compound & symmetry & method & atomic volume [Å³/atom] \\
\hline
CoInSn2 & Immm & r²SCAN & 21.6 \\